First-principles data

[HSE06+D3(BJ)] W on Hf's site near the interface of amorphous HfO2 on monolayer WS2, 2.2 Å into the amorphous HfO2 from interface 1, at a site bonded to 7 O (remark: one site in one model; its depth differs with its charge; this method missed its lab check): isotropic W-183 hyperfine coupling of the atom with the most spin (charge state +1) = -113.6 MHz
[HSE06+D3(BJ)] a Se vacancy with added O near the interface of amorphous Al2O3 on monolayer WSe2, 1.6 Å into the monolayer WSe2 from interface 1 (remark: one site in one model; this method missed its lab check): isotropic W-183 hyperfine coupling of the atom with the most spin (charge state -3) = 29.3 MHz